Relaxed structures from a DFT study of interstitial H in amorphous In-Ga-Mg oxide (In:Ga:Mg = 1:1:1)

They can include metastable forms and reference structures, such as a clean host or a free molecule. Learned potentials proposed many of the starting structures, and made any amorphous part.

A periodic cell (Ga22HIn22Mg22O88, charge +1), relaxed in r2SCAN:
155
Lattice="12.5103 0 0 0 12.5103 0 0 0 12.5103" pbc="T T T"
O 7.01 7.232 0.09
O 2.582 12.228 0.118
O 12.406 4.855 0.248
Ga 11.979 3.087 0.347
O 2.25 2.912 0.387
O 10.125 2.906 0.38
O 10.225 8.681 0.522
Mg 6.806 2.188 0.605
Ga 9.116 10.22 0.565
O 7.224 4.272 0.749
O 5.785 0.355 0.769
Mg 9.358 1.107 0.952
In 2.898 8.026 1.116
O 9.891 11.77 1.14
O 0.513 7.961 1.208
In 5.849 10.757 1.185
O 4.966 8.667 1.263
O 5.049 2.894 1.367
O 9.745 6.098 1.354
O 7.633 9.848 1.639
In 9.146 4.2 1.838
O 12.5 2.091 1.862
Mg 0.33 6.034 1.874
Mg 6.774 7.968 1.922
O 2.441 6.282 2.038
Mg 1.731 11.945 2.023
O 8.115 2.1 2.091
O 2.433 9.818 2.073
In 4.603 1.048 2.307
Mg 1.769 2.794 2.288
In 5.984 4.682 2.339
O 0.102 11.03 2.317
Mg 10.2 7.71 2.485
Ga 10.913 11.363 2.626
Mg 0.584 9.199 2.834
O 2.663 1.148 2.894
O 4.836 11.395 2.931
O 5.957 6.638 3.154
O 8.365 7.861 3.263
O 10.536 3.537 3.408
O 10.367 9.752 3.432
Ga 11.571 2.018 3.463
O 11.797 6.908 3.453
Ga 3.467 10.255 3.506
O 10.627 0.418 3.626
O 1.448 4.306 3.557
O 4.376 4.412 3.619
O 7.789 4.555 3.587
Ga 2.864 5.502 3.61
Ga 7.531 1.619 3.715
O 7.724 12.26 3.752
O 5.691 1.855 3.986
Ga 7.8 6.359 4.14
Mg 8.338 9.648 4.145
O 2.189 11.445 4.197
Mg 6.086 11.587 4.481
O 3.915 9.018 4.716
Ga 4.873 3.246 4.936
O 0.845 9.137 4.862
O 0.134 1.986 4.979
In 2.903 0.687 5.083
In 5.112 7.288 5.07
O 8.511 2.078 5.192
In 9.486 3.911 5.154
O 9.455 6 5.191
O 3.092 6.419 5.178
Ga 11.315 6.441 5.154
In 9.234 12.465 5.192
Mg 11.228 9.544 5.256
O 6.618 9.918 5.263
O 3.199 2.659 5.53
In 1.088 3.756 5.548
O 6.947 6.72 5.723
Ga 1.256 10.824 5.723
O 4.624 12.095 5.662
O 9.342 10.447 5.9
O 11.911 4.927 6.118
In 2.308 8.153 6.15
O 12.007 11.144 6.203
O 11.19 7.894 6.295
Mg 4.644 9.995 6.374
Mg 12.224 0.815 6.516
O 5.497 3.834 6.512
O 1.601 0.164 6.662
O 7.38 0.176 6.754
O 10.291 0.582 6.885
Mg 8.578 6.831 6.866
O 2.597 10.186 6.892
Mg 7.552 10.387 7.016
O 4.581 8.027 7.062
Ga 5.587 0.152 7.181
O 9.62 3.579 7.22
O 2.055 4.084 7.397
Mg 3.783 3.103 7.469
In 8.682 1.735 7.625
In 10.45 11.102 7.712
O 7.958 8.497 7.803
O 1.323 7.395 7.88
O 5.625 10.878 7.858
O 4.421 1.277 7.999
Ga 6.437 4.174 8.085
Ga 11.008 4.451 8.075
O 10.004 6.171 8.103
O 12.135 2.405 8.167
O 7.34 5.765 8.24
H 0.547 2.692 8.286
Ga 1.618 5.569 8.299
In 11.647 7.486 8.316
In 6.115 7.62 8.384
In 2.356 11.795 8.424
O 7.127 2.581 8.717
O 8.597 11.096 8.715
O 12.425 5.377 8.926
O 10.963 9.364 9.015
O 4.783 3.991 9.063
O 11.572 11.928 9.331
O 1.483 9.97 9.535
O 1.336 0.73 9.62
O 9.797 1.427 9.644
Mg 5.419 1.906 9.58
Ga 8.861 5.718 9.576
Ga 11.853 1.22 9.71
In 8.657 9.178 9.712
Ga 5.499 10.878 9.723
O 2.544 5.987 9.829
O 6.346 9.212 9.914
O 10.398 4.463 10.036
Mg 1.803 7.885 10.004
Ga 12.24 10.363 10.006
O 3.707 11.508 9.962
O 6.22 0.059 10.154
Ga 4.204 5.363 10.163
O 5.426 6.737 10.211
In 8.327 12.411 10.39
O 9.088 7.305 10.512
O 7.825 4.609 10.644
O 12.406 7.484 10.777
In 9.142 3.025 10.926
Mg 11.994 5.493 10.919
O 4.149 1.91 11.166
O 12.353 2.019 11.352
In 2.45 10.498 11.443
O 8.638 10.55 11.351
In 1.917 1.396 11.465
Mg 4.685 0.04 11.625
In 5.418 8.37 11.649
O 3.025 8.459 11.557
Mg 6.563 5.467 11.81
O 0.112 10.221 11.793
O 5.046 10.55 11.795
O 8.137 1.395 11.877
O 4.604 4.891 11.907
Ga 12.019 8.545 12.308
Ga 3.969 3.285 12.433
Mg 8.98 7.13 12.434

A periodic cell (Ga22HIn22Mg22O88, charge +1), relaxed in HSE06:
155
Lattice="12.5103 0 0 0 12.5103 0 0 0 12.5103" pbc="T T T"
O 6.99 7.224 0.083
O 2.567 12.206 0.108
O 12.395 4.854 0.235
Ga 11.977 3.086 0.345
O 2.259 2.89 0.392
O 10.121 2.909 0.37
O 10.218 8.684 0.524
Mg 6.806 2.186 0.61
Ga 9.117 10.229 0.556
O 5.769 0.35 0.772
O 7.215 4.268 0.765
Mg 9.348 1.108 0.939
In 2.888 8.035 1.123
O 0.504 7.979 1.224
O 4.953 8.66 1.245
In 5.828 10.753 1.174
O 9.882 11.773 1.159
O 9.718 6.097 1.345
O 5.047 2.893 1.364
O 7.608 9.841 1.573
In 9.144 4.2 1.83
O 12.49 2.115 1.876
Mg 0.325 6.053 1.853
Mg 6.77 7.974 1.91
O 2.429 6.295 2.04
Mg 1.74 11.934 2.02
O 8.114 2.093 2.089
O 2.437 9.813 2.095
In 4.608 1.053 2.309
Mg 1.77 2.778 2.297
O 0.103 11.05 2.33
In 5.991 4.682 2.35
Mg 10.196 7.703 2.474
Ga 10.91 11.371 2.64
Mg 0.587 9.223 2.838
O 2.675 1.132 2.894
O 4.84 11.386 2.924
O 5.969 6.643 3.15
O 8.368 7.875 3.261
O 10.51 3.526 3.411
O 11.775 6.877 3.437
O 10.38 9.758 3.448
Ga 11.557 2.019 3.474
Ga 3.47 10.261 3.52
O 1.479 4.288 3.578
O 4.387 4.429 3.621
O 7.794 4.568 3.578
Ga 2.866 5.506 3.604
O 10.628 0.413 3.653
Ga 7.527 1.615 3.712
O 7.719 12.268 3.772
O 5.691 1.879 3.967
Ga 7.8 6.371 4.131
Mg 8.375 9.619 4.21
O 2.2 11.448 4.215
Mg 6.095 11.549 4.465
O 3.943 9.035 4.725
Ga 4.865 3.249 4.932
O 0.862 9.139 4.867
O 0.116 2.001 4.992
In 2.924 0.675 5.099
In 9.45 3.911 5.138
Ga 11.301 6.433 5.139
In 5.119 7.299 5.067
O 8.498 2.082 5.187
O 9.444 5.991 5.198
O 3.11 6.455 5.151
In 9.219 12.472 5.209
Mg 11.246 9.553 5.261
O 6.649 9.913 5.277
O 3.207 2.641 5.528
In 1.074 3.755 5.551
O 6.947 6.727 5.71
Ga 1.264 10.823 5.731
O 4.654 12.1 5.652
O 9.355 10.457 5.912
O 11.927 4.953 6.128
In 2.324 8.159 6.151
O 12.022 11.134 6.228
O 11.191 7.892 6.266
Mg 4.658 9.995 6.387
Mg 12.228 0.816 6.522
O 5.494 3.848 6.5
O 1.613 0.154 6.669
O 7.409 0.194 6.783
O 10.292 0.578 6.886
Mg 8.555 6.827 6.871
O 2.603 10.18 6.898
Mg 7.563 10.39 7.029
O 4.599 8.03 7.06
Ga 5.611 0.158 7.172
O 9.644 3.576 7.194
O 2.062 4.1 7.375
Mg 3.79 3.109 7.459
In 8.704 1.749 7.639
In 10.454 11.11 7.716
O 7.947 8.494 7.814
O 1.319 7.39 7.859
O 5.64 10.888 7.854
O 4.459 1.296 7.98
Ga 6.424 4.178 8.076
Ga 10.984 4.499 8.054
O 9.992 6.197 8.105
O 12.161 2.332 8.171
H 0.564 2.629 8.289
Ga 1.606 5.569 8.292
O 7.329 5.768 8.25
In 11.652 7.497 8.269
In 6.111 7.631 8.395
In 2.334 11.767 8.433
O 7.139 2.6 8.71
O 8.611 11.087 8.72
O 12.411 5.392 8.915
O 10.977 9.353 8.995
O 4.777 4.002 9.052
O 11.558 11.914 9.348
O 1.476 9.964 9.538
Mg 5.427 1.905 9.571
Ga 8.849 5.732 9.585
O 1.34 0.682 9.655
Ga 11.868 1.197 9.721
O 9.784 1.424 9.651
In 8.657 9.182 9.71
Ga 5.501 10.88 9.716
O 2.532 5.982 9.821
O 6.345 9.219 9.922
O 3.708 11.492 9.944
O 10.382 4.47 10.015
Mg 1.782 7.869 10.033
Ga 12.233 10.348 10.007
O 6.227 0.054 10.155
Ga 4.195 5.368 10.156
O 5.391 6.761 10.201
In 8.33 12.411 10.388
O 9.069 7.318 10.516
O 7.837 4.619 10.666
O 12.403 7.478 10.803
In 9.14 3.029 10.921
Mg 11.977 5.501 10.91
O 4.146 1.901 11.158
O 8.679 10.564 11.334
O 12.361 2.007 11.359
In 2.451 10.496 11.424
In 1.919 1.38 11.48
Mg 4.693 0.038 11.616
In 5.416 8.371 11.648
O 3.003 8.466 11.573
Mg 6.559 5.452 11.825
O 0.108 10.209 11.786
O 5.036 10.549 11.791
O 8.133 1.401 11.869
O 4.603 4.873 11.886
Ga 12.014 8.545 12.318
Ga 3.972 3.272 12.427
Mg 8.96 7.139 12.435

A periodic cell (Ga22HIn22Mg22O88, net moment 1 μB), relaxed in r2SCAN:
155
Lattice="12.5103 0 0 0 12.5103 0 0 0 12.5103" pbc="T T T"
O 6.968 7.174 0.108
O 2.669 12.267 0.09
Ga 11.997 3.104 0.348
O 12.424 4.875 0.263
O 10.154 2.879 0.417
O 2.285 2.965 0.36
O 10.234 8.667 0.458
Ga 9.132 10.212 0.489
Mg 6.832 2.194 0.618
O 7.258 4.259 0.636
O 5.781 0.382 0.781
Mg 9.361 1.086 1.066
In 2.881 8.122 1.098
O 9.875 11.732 1.138
O 0.528 8.03 1.21
In 5.849 10.79 1.187
O 5.078 2.918 1.347
O 4.966 8.706 1.255
O 9.678 6.117 1.386
O 7.603 9.789 1.408
O 0.067 2.13 1.851
In 9.151 4.193 1.86
Mg 0.386 6.058 1.859
O 2.484 6.326 1.94
Mg 6.806 8.011 1.913
Mg 1.879 12.039 1.99
O 8.117 2.171 2.121
O 2.463 9.907 2.069
O 0.208 11.257 2.088
In 5.99 4.753 2.217
Mg 1.839 2.841 2.257
In 4.707 1.094 2.386
Mg 10.276 7.779 2.448
Ga 11.024 11.367 2.532
Mg 0.504 9.395 2.775
O 2.739 1.204 2.897
O 4.881 11.418 2.963
O 5.993 6.679 3.153
O 8.451 7.924 3.28
O 10.928 9.639 3.273
Ga 11.618 2.008 3.419
O 10.544 3.499 3.394
O 11.789 6.809 3.378
O 10.593 0.445 3.474
O 1.479 4.371 3.472
O 4.369 4.466 3.509
O 7.694 4.554 3.495
Ga 2.887 5.577 3.523
Ga 3.486 10.287 3.526
O 7.668 12.462 3.741
Ga 7.582 1.827 3.805
O 5.728 1.989 4.036
Ga 7.896 6.314 4.045
O 2.203 11.477 4.204
Mg 6.135 11.654 4.524
O 3.96 9.033 4.705
O 0.915 9.137 4.809
Ga 4.836 3.368 4.888
Mg 8.051 9.033 4.9
O 0.123 2.05 4.983
H 12.058 11.633 4.977
In 2.859 0.724 5.106
Ga 11.291 6.39 5.051
O 3.127 6.454 5.109
In 5.144 7.285 5.056
In 9.245 12.398 5.066
O 9.431 5.88 5.163
Mg 11.3 9.447 5.224
O 8.632 2.15 5.265
In 9.888 3.845 5.335
O 3.182 2.706 5.486
In 1.151 3.829 5.466
O 7.171 7.183 5.547
O 6.505 10.024 5.455
O 4.608 12.178 5.645
Ga 1.245 10.832 5.723
O 9.355 10.384 5.805
O 11.877 4.841 5.912
In 2.326 8.166 6.111
O 11.078 7.797 6.222
O 5.408 4.079 6.435
Mg 4.654 10.019 6.385
O 12.113 10.643 6.6
O 1.49 0.143 6.652
O 7.342 0.166 6.714
Mg 12.234 1.15 6.693
O 10.337 0.513 6.756
Mg 8.648 6.78 6.871
O 2.644 10.203 6.863
O 4.615 8.001 7.037
Mg 7.472 10.569 7.138
Ga 5.542 0.225 7.175
O 2.147 4.291 7.242
Mg 3.764 3.203 7.426
O 9.665 3.575 7.385
In 8.678 1.707 7.576
In 10.422 11.112 7.708
O 1.271 7.419 7.833
O 7.994 8.546 7.751
O 5.555 10.961 7.901
O 4.345 1.347 7.957
Ga 6.403 4.21 8.021
O 7.305 5.803 8.12
O 9.997 6.152 8.156
In 11.609 7.452 8.25
O 12.068 2.41 8.266
Ga 1.6 5.606 8.291
Ga 11.129 4.074 8.408
In 6.154 7.662 8.378
In 2.349 11.747 8.396
O 6.993 2.551 8.492
O 8.585 11.126 8.69
O 12.424 5.348 8.933
O 4.761 4.034 9.036
O 10.92 9.327 9.036
O 11.47 11.967 9.394
Mg 5.381 1.941 9.534
Ga 8.874 5.69 9.546
O 1.442 9.978 9.491
O 9.598 1.451 9.584
O 1.354 0.599 9.689
Ga 12.009 1.225 9.691
In 8.699 9.168 9.678
O 2.541 6.049 9.809
Ga 5.487 10.908 9.767
O 6.37 9.238 9.891
Mg 1.782 7.932 9.988
Ga 12.198 10.384 9.966
O 3.684 11.511 9.966
Ga 4.197 5.41 10.137
O 6.205 0.113 10.151
O 10.444 4.436 10.195
O 5.448 6.761 10.192
In 8.316 12.433 10.391
O 7.784 4.523 10.473
O 8.962 7.267 10.522
O 12.427 7.485 10.787
Mg 12.042 5.521 10.948
In 9.125 2.99 10.987
O 4.15 1.937 11.136
O 8.734 10.565 11.266
O 12.397 2.039 11.355
In 2.376 10.552 11.413
In 1.953 1.429 11.469
O 3.016 8.53 11.531
Mg 4.672 0.067 11.642
Mg 6.591 5.455 11.705
In 5.452 8.394 11.653
O 0.109 10.237 11.751
O 5.114 10.579 11.765
O 4.626 4.91 11.868
O 8.165 1.355 11.957
Ga 12.035 8.559 12.288
Ga 4.008 3.305 12.409
Mg 8.947 7.136 12.449

A periodic cell (Ga22HIn22Mg22O88, net moment 1 μB), relaxed in HSE06:
155
Lattice="12.5103 0 0 0 12.5103 0 0 0 12.5103" pbc="T T T"
O 6.961 7.177 0.1
O 2.671 12.237 0.088
O 12.421 4.871 0.245
Ga 11.997 3.1 0.342
O 10.153 2.878 0.403
O 2.312 2.955 0.379
O 10.23 8.675 0.456
Ga 9.127 10.22 0.48
Mg 6.837 2.191 0.635
O 7.25 4.258 0.651
O 5.773 0.373 0.797
Mg 9.354 1.087 1.059
In 2.876 8.133 1.101
O 9.871 11.732 1.146
O 0.528 8.051 1.205
O 4.959 8.701 1.237
In 5.84 10.783 1.192
O 5.087 2.915 1.358
O 9.659 6.118 1.382
O 7.593 9.79 1.387
Mg 0.379 6.085 1.825
O 0.061 2.15 1.859
In 9.155 4.194 1.855
O 2.466 6.348 1.95
Mg 6.805 8.011 1.904
Mg 1.896 12.015 1.994
O 8.125 2.17 2.131
O 2.472 9.897 2.097
O 0.217 11.261 2.082
In 6.006 4.75 2.235
Mg 1.843 2.823 2.267
In 4.717 1.095 2.395
Mg 10.27 7.788 2.439
Ga 11.036 11.374 2.527
Mg 0.505 9.402 2.78
O 2.753 1.184 2.895
O 4.89 11.411 2.968
O 6.001 6.684 3.147
O 11.778 6.808 3.347
O 8.454 7.939 3.287
O 10.942 9.649 3.269
Ga 11.609 2.01 3.422
O 10.524 3.489 3.399
O 10.6 0.44 3.481
O 1.514 4.347 3.487
O 4.381 4.483 3.511
O 7.707 4.573 3.485
Ga 2.888 5.578 3.515
Ga 3.493 10.293 3.545
Ga 7.59 1.839 3.818
O 7.671 12.479 3.775
O 5.734 2.008 4.027
Ga 7.905 6.327 4.041
O 2.208 11.478 4.22
Mg 6.142 11.652 4.53
O 3.976 9.04 4.715
O 0.928 9.138 4.824
Ga 4.818 3.367 4.883
Mg 8.053 9.033 4.916
O 0.107 2.051 4.992
Ga 11.285 6.397 5.021
In 5.148 7.293 5.047
H 12.02 11.642 5.025
In 2.865 0.714 5.117
O 3.14 6.479 5.087
In 9.255 12.402 5.071
O 9.428 5.884 5.169
Mg 11.296 9.462 5.215
O 8.631 2.178 5.277
In 9.903 3.858 5.342
O 3.177 2.689 5.482
In 1.139 3.818 5.46
O 7.164 7.182 5.537
O 6.514 10.031 5.461
O 4.617 12.19 5.642
Ga 1.258 10.822 5.731
O 9.356 10.394 5.804
O 11.883 4.852 5.855
In 2.335 8.16 6.112
O 11.101 7.803 6.19
O 5.375 4.085 6.428
Mg 4.668 10.007 6.391
O 12.097 10.695 6.562
O 1.507 0.133 6.668
O 7.34 0.177 6.737
Mg 12.227 1.118 6.684
O 10.319 0.52 6.758
Mg 8.613 6.773 6.877
O 2.65 10.193 6.869
O 4.625 7.995 7.031
Mg 7.472 10.578 7.142
Ga 5.543 0.226 7.178
O 2.126 4.284 7.231
Mg 3.747 3.2 7.422
O 9.714 3.564 7.384
In 8.656 1.73 7.573
In 10.415 11.131 7.706
O 1.256 7.402 7.813
O 7.973 8.545 7.753
O 5.552 10.964 7.901
O 4.345 1.347 7.955
Ga 6.361 4.226 8.008
O 7.276 5.807 8.13
O 9.965 6.199 8.164
In 11.597 7.446 8.202
O 12.094 2.363 8.288
Ga 1.582 5.598 8.287
In 6.142 7.669 8.385
In 2.372 11.729 8.396
O 6.967 2.581 8.474
Ga 11.147 4.003 8.454
O 8.595 11.109 8.692
O 12.402 5.334 8.916
O 4.73 4.048 9.03
O 10.93 9.326 9.004
O 11.505 11.975 9.376
Mg 5.373 1.943 9.527
O 1.44 9.973 9.48
O 9.492 1.451 9.565
Ga 8.872 5.705 9.553
O 1.427 0.573 9.728
Ga 12.132 1.188 9.703
In 8.701 9.165 9.667
O 2.52 6.045 9.804
Ga 5.491 10.9 9.766
O 6.37 9.235 9.89
Ga 12.196 10.37 9.942
Mg 1.762 7.921 10.01
O 3.69 11.475 9.965
O 6.199 0.108 10.145
Ga 4.18 5.419 10.139
O 10.445 4.413 10.196
O 5.408 6.785 10.189
In 8.295 12.428 10.391
O 7.803 4.54 10.496
O 8.957 7.281 10.529
O 12.419 7.481 10.8
Mg 12.028 5.527 10.939
In 9.105 2.979 10.98
O 4.162 1.927 11.15
O 8.749 10.569 11.253
O 12.44 2.015 11.368
In 2.357 10.55 11.394
In 1.989 1.417 11.512
O 2.99 8.546 11.547
Mg 4.692 0.055 11.643
Mg 6.591 5.448 11.721
In 5.462 8.399 11.652
O 0.102 10.232 11.723
O 5.147 10.576 11.767
O 4.628 4.9 11.854
O 8.157 1.353 11.964
Ga 12.029 8.567 12.288
Ga 4.029 3.3 12.418
Mg 8.938 7.144 12.45

A periodic cell (Ga22HIn22Mg22O88, charge -1), relaxed in r2SCAN:
155
Lattice="12.5103 0 0 0 12.5103 0 0 0 12.5103" pbc="T T T"
O 6.931 7.171 0.141
O 2.713 12.271 0.113
Ga 12.001 3.097 0.348
O 12.429 4.862 0.285
O 10.156 2.876 0.403
O 2.308 2.974 0.354
O 10.221 8.671 0.448
Ga 9.119 10.221 0.503
Mg 6.825 2.201 0.621
O 7.245 4.257 0.577
O 5.784 0.392 0.795
Mg 9.356 1.096 1.063
O 9.888 11.749 1.097
In 2.9 8.153 1.15
In 5.854 10.796 1.204
O 5.072 2.925 1.329
O 0.565 8.056 1.283
O 4.98 8.736 1.277
O 9.645 6.114 1.354
O 7.612 9.798 1.459
O 0.098 2.133 1.848
In 9.14 4.196 1.849
Mg 0.414 6.052 1.853
O 2.529 6.316 1.908
Mg 6.8 8.016 1.946
Mg 1.898 12.047 2.025
O 8.117 2.183 2.118
O 2.484 9.946 2.094
O 0.216 11.289 2.066
In 5.967 4.778 2.161
Mg 1.872 2.847 2.251
In 4.712 1.103 2.406
Mg 10.246 7.788 2.42
Ga 11.032 11.396 2.503
Mg 0.498 9.44 2.782
O 2.745 1.206 2.92
O 4.9 11.437 2.987
O 5.96 6.676 3.165
O 10.889 9.661 3.207
O 11.741 6.776 3.299
O 8.441 7.879 3.29
O 10.579 0.48 3.422
Ga 11.626 2.019 3.393
O 10.542 3.501 3.376
O 1.491 4.392 3.441
O 7.633 4.53 3.442
O 4.359 4.432 3.48
Ga 2.917 5.585 3.502
Ga 3.489 10.332 3.57
Ga 7.607 1.867 3.818
O 7.685 12.499 3.752
O 5.75 1.989 4.047
Ga 7.872 6.266 4.058
O 2.178 11.465 4.239
Mg 6.166 11.665 4.543
O 3.955 9.035 4.707
O 0.824 9.088 4.779
Ga 4.834 3.36 4.879
Ga 11.19 6.383 4.944
Mg 8.092 9 4.933
O 0.059 2.126 5.008
H 12.136 11.48 5.001
O 9.386 5.736 5.13
O 3.138 6.469 5.084
In 5.16 7.302 5.079
In 9.283 12.421 5.051
In 2.825 0.67 5.178
Mg 11.219 9.541 5.172
O 8.682 2.154 5.286
In 10.024 3.783 5.379
In 1.173 3.877 5.437
O 3.181 2.671 5.481
O 6.528 10.016 5.45
O 7.194 7.171 5.558
Ga 0.983 10.822 5.714
O 4.609 12.16 5.657
O 9.371 10.436 5.788
O 11.917 4.932 5.858
O 10.65 7.838 5.964
In 2.273 8.181 6.04
O 5.42 4.113 6.406
Mg 4.639 10.02 6.39
O 1.385 0.076 6.712
O 7.347 0.178 6.709
Mg 12.229 1.181 6.691
O 10.381 0.474 6.767
Mg 8.78 6.817 6.828
O 2.56 10.184 6.805
O 4.654 8.013 7.046
O 12.1 10.011 7.013
Mg 7.49 10.592 7.134
Ga 5.547 0.238 7.177
O 2.176 4.341 7.188
Mg 3.782 3.245 7.406
O 9.783 3.568 7.432
In 8.707 1.707 7.587
O 1.098 7.345 7.649
O 8.033 8.581 7.737
In 10.465 11.089 7.737
O 4.376 1.399 7.925
In 11.565 7.897 7.884
O 5.561 10.971 7.891
Ga 6.448 4.239 7.992
O 7.41 5.807 8.06
O 10.163 6.319 8.183
O 12.102 2.32 8.309
Ga 1.541 5.622 8.256
In 6.22 7.654 8.349
O 7.009 2.568 8.449
In 2.26 11.592 8.404
Ga 11.225 4.001 8.519
O 8.606 11.143 8.692
O 4.796 4.066 9.005
O 0.09 5.053 9.136
O 10.821 9.307 9.287
Mg 5.395 1.971 9.508
Ga 8.956 5.725 9.497
O 11.458 11.944 9.459
O 9.549 1.46 9.588
O 2.629 6.193 9.645
O 1.404 9.896 9.554
Ga 12.085 1.158 9.73
In 8.667 9.178 9.711
O 1.381 0.484 9.763
Ga 5.476 10.907 9.755
O 6.354 9.241 9.877
O 3.665 11.448 9.94
O 6.185 0.124 10.133
Ga 4.216 5.458 10.076
Mg 1.755 7.911 10.115
Ga 12.169 10.357 10.056
O 10.412 4.47 10.213
O 5.514 6.76 10.174
O 7.786 4.544 10.392
In 8.297 12.44 10.393
O 8.827 7.257 10.528
In 9.079 3.014 10.98
Mg 12.041 5.537 10.975
O 12.504 7.453 10.951
O 4.163 1.943 11.116
O 8.629 10.576 11.303
O 12.426 2.009 11.377
In 2.387 10.554 11.448
In 1.982 1.418 11.494
Mg 4.697 0.076 11.644
Mg 6.608 5.481 11.637
O 3.054 8.533 11.579
In 5.451 8.402 11.654
O 4.611 4.933 11.816
O 0.139 10.247 11.827
O 5.135 10.595 11.771
O 8.148 1.365 11.959
Ga 4.021 3.326 12.377
Mg 8.913 7.145 12.44
Ga 12.056 8.561 12.361

A periodic cell (Ga22HIn22Mg22O88, charge -1), relaxed in HSE06:
155
Lattice="12.5103 0 0 0 12.5103 0 0 0 12.5103" pbc="T T T"
O 6.928 7.181 0.131
O 2.714 12.246 0.107
Ga 11.999 3.088 0.343
O 12.429 4.852 0.272
O 10.152 2.877 0.386
O 2.323 2.959 0.365
O 10.216 8.682 0.452
Ga 9.114 10.233 0.499
Mg 6.824 2.206 0.634
O 7.229 4.262 0.596
O 5.777 0.386 0.808
Mg 9.343 1.103 1.036
O 9.878 11.759 1.113
In 2.901 8.164 1.165
In 5.838 10.792 1.207
O 5.071 2.926 1.335
O 9.632 6.113 1.349
O 0.561 8.075 1.284
O 4.977 8.733 1.264
O 7.598 9.806 1.434
In 9.142 4.197 1.843
Mg 0.404 6.077 1.824
O 0.086 2.148 1.859
O 2.51 6.338 1.925
Mg 6.801 8.019 1.937
Mg 1.91 12.03 2.027
O 8.123 2.18 2.12
O 2.491 9.941 2.12
O 0.221 11.298 2.059
In 5.98 4.773 2.186
Mg 1.868 2.829 2.257
In 4.714 1.107 2.409
Mg 10.242 7.795 2.414
Ga 11.04 11.405 2.503
Mg 0.495 9.452 2.784
O 2.754 1.19 2.912
O 4.903 11.432 2.988
O 5.97 6.682 3.163
O 10.898 9.674 3.204
O 11.729 6.769 3.277
O 8.443 7.895 3.29
Ga 11.615 2.018 3.403
O 10.521 3.487 3.379
O 7.653 4.549 3.432
O 10.597 0.464 3.454
O 1.524 4.368 3.458
O 4.373 4.448 3.489
Ga 2.919 5.584 3.502
Ga 3.491 10.342 3.591
Ga 7.613 1.864 3.822
O 7.687 12.505 3.782
O 5.755 2.004 4.03
Ga 7.878 6.282 4.052
O 2.183 11.472 4.254
Mg 6.167 11.656 4.543
O 3.969 9.045 4.717
O 0.829 9.096 4.775
Ga 4.821 3.352 4.876
Ga 11.182 6.385 4.925
Mg 8.099 9.003 4.944
O 0.051 2.126 5.017
H 12.137 11.493 5.006
O 9.38 5.742 5.135
O 3.153 6.497 5.065
In 5.168 7.316 5.076
In 9.287 12.424 5.062
In 2.831 0.66 5.196
Mg 11.216 9.551 5.165
O 8.679 2.166 5.289
In 10.018 3.795 5.376
In 1.157 3.87 5.435
O 3.18 2.652 5.479
O 7.195 7.176 5.55
O 6.54 10.021 5.457
Ga 0.982 10.819 5.716
O 4.617 12.167 5.655
O 11.909 4.929 5.814
O 9.375 10.446 5.786
O 10.655 7.843 5.939
In 2.267 8.18 6.022
O 5.403 4.107 6.399
Mg 4.653 10.005 6.4
O 1.392 0.064 6.727
O 7.351 0.192 6.737
Mg 12.224 1.165 6.69
O 10.374 0.475 6.771
Mg 8.76 6.818 6.834
O 2.558 10.168 6.806
O 4.681 8.01 7.044
O 12.088 10.018 7.006
Mg 7.494 10.596 7.14
Ga 5.549 0.236 7.179
O 2.16 4.339 7.174
Mg 3.772 3.247 7.4
O 9.822 3.546 7.422
In 8.691 1.724 7.585
O 1.063 7.315 7.578
O 8.023 8.582 7.747
In 10.466 11.1 7.732
In 11.553 7.902 7.849
O 4.389 1.409 7.919
O 5.563 10.974 7.89
Ga 6.418 4.254 7.979
O 7.389 5.811 8.071
Ga 1.524 5.626 8.241
O 10.143 6.351 8.184
O 12.12 2.281 8.331
In 6.221 7.661 8.362
In 2.259 11.555 8.404
O 7.004 2.603 8.453
Ga 11.238 3.946 8.544
O 8.62 11.132 8.693
O 4.774 4.086 8.995
O 0.086 5.033 9.128
O 10.828 9.297 9.269
O 11.489 11.94 9.444
Mg 5.391 1.975 9.5
Ga 8.964 5.742 9.504
O 9.48 1.461 9.577
O 2.611 6.206 9.627
O 1.4 9.873 9.551
Ga 12.165 1.123 9.742
In 8.679 9.18 9.706
O 1.432 0.454 9.791
Ga 5.477 10.9 9.751
O 6.36 9.244 9.883
O 3.665 11.403 9.927
Ga 12.165 10.338 10.041
O 6.18 0.118 10.128
Ga 4.2 5.473 10.07
O 10.413 4.452 10.204
O 5.485 6.781 10.178
Mg 1.75 7.9 10.174
O 7.808 4.575 10.425
In 8.281 12.438 10.387
O 8.842 7.275 10.533
In 9.061 3.012 10.967
Mg 12.038 5.528 10.965
O 12.501 7.439 10.977
O 4.17 1.936 11.123
O 8.658 10.588 11.291
O 12.457 1.984 11.389
In 2.376 10.554 11.431
In 2.007 1.405 11.521
Mg 4.718 0.071 11.645
O 3.037 8.549 11.607
Mg 6.598 5.482 11.652
In 5.462 8.412 11.655
O 4.6 4.925 11.797
O 0.136 10.236 11.806
O 5.152 10.596 11.772
O 8.131 1.374 11.953
Ga 4.03 3.323 12.381
Mg 8.907 7.149 12.44
Ga 12.047 8.565 12.368
